DFT results

We ran LDA on Os₄HgPb (P6̄m2) and found that its total magnetic moment per atom is 0.00 μB per atom.